Simulation summary

| Crystal | Space group | Method | Result |
|---|---|---|---|
| Ba3 Ga4 Mg4 | Immm | r2SCAN meta-GGA | volume-normalised absorption cross-section of a small spherical particle in water over 400–700 nm 15 μm²/μm³; volume-normalised absorption cross-section of a small spherical particle in water over 700–1350 nm 5.8 μm²/μm³ |
| Ca2 Ce1 Cl8 | C2/m | r²SCAN+rVV10 | energy above the convex hull 70 meV atom⁻¹; cohesive energy per atom 4.26 eV atom⁻¹; density 2.80 g cm⁻³ |
| MnP2O7 | P21/c | HSE06 hybrid DFT | maximum absolute local magnetic moment on Mn (atomic-sphere integration) 2.59 μB |
| Cd1 F8 Li2 Zr1 | I-4 | r²SCAN + SOC | spin splitting of the valence band 16 meV; CB spin splitting 0.00 meV |
| Ce1 O4 Pa1 | R-3m | r2SCAN meta-GGA | mean atoms-in-molecules (AIM) charge on Ce 2.18 e; mean atoms-in-molecules (AIM) charge on Pa 2.96 e; mean atoms-in-molecules (AIM) charge on O -1.28 e |
| Cu1 Ir1 Ru1 Si1 | F-43m | r2SCAN meta-GGA | λ_dip (reflectance) 540 nm; reflectance R(λ_dip) 44 % |
| Al1 Ga1 Mg1 Se3 Te1 | P1 | r²SCAN+rVV10 | m_e* at 8° from [110] 0.25 m₀; m_e* at 4° from [1−10] 0.27 m₀; electron effective mass at 8° from the normal to the ab plane 0.39 m₀ |
| Ge1 Te6 V1 | C2/m | r²SCAN+rVV10 | c-axis hole effective mass 0.12 m₀; hole mass along the b-axis 0.25 m₀; effective mass of holes normal to the (100) plane 4.9 m₀ |
| Al1 Ga1 Hf1 | Cmmm | r2SCAN meta-GGA | Hf 5d orbital occupancy per atom 3.3; occupied Hf 5d band centre relative to E_F -2.43 eV; Ga 4s orbital occupancy per atom 1.0; occupied Ga 4s band centre relative to E_F -6.99 eV; Ga 4p orbital occupancy per atom 2.2; occupied Ga 4p band centre relative to E_F -3.53 eV |
| Cl2 I4 Pt1 Rb2 | C2/m | r²SCAN+rVV10 | calculated bandgap 0.68 eV |
| Cr1 F2 In1 Se1 | P4/mmm | r2SCAN meta-GGA | mean In Bader volume 23.0 Å3; mean Cr Bader volume 10.2 Å3; mean Se Bader volume 26.9 Å3; mean F Bader volume 14.3 Å3 |
| SrPaNbO6 | P-31c | HSE06 hybrid DFT | calculated minimum direct band gap 5.09 eV; calculated E_gap with SO coupling 4.74 eV; calculated direct gap E_g,dir with spin-orbit coupling included 4.82 eV |